- a-InGaZnO4 (low density, 4.75 g/cc), O atom (bonded to 2 In and 1 Ga; 3.36 Å from the defect) at an O vacancy holding one H (charge -1; as H on metal; the missing O was bonded to 2 In and 1 Ga; nearest metals Ga at 1.7 Å, In at 2.6 Å, Ga at 3.2 Å, Zn at 3.3 Å and In at 3.5 Å): HSE06 on r2SCAN geometries (remark: such values missed their lab check; a learned potential made the glass; it may ionize in a larger cell; metals trap two of the electrons, and in HSE06 such forms are almost never as stable as charge +1; the sign means little, as η is near 1) ¹⁷O quadrupolar coupling constant C_Q 4.35 MHz